compound & symmetry & system & method & remark & ²⁵Mg Fermi contact term a$_{iso}$ [MHz] & ²⁵Mg axial hyperfine parameter b (A∥ = a + 2b) [MHz] \\
\hline
MgO & Fm-3m & N on O's site next to Na on Mg's site, charge -1, spin 1/2, about C4v symmetry, nucleus: Mg with 5 O at 2.09 to 2.14 Å and 1 N at 2.12 Å, 2.12 Å from the atom with the most spin, mean of 4 alike & hybrid DFT (HSE06) & the isotropic part lacks core polarization & 3.52 & -0.20 \\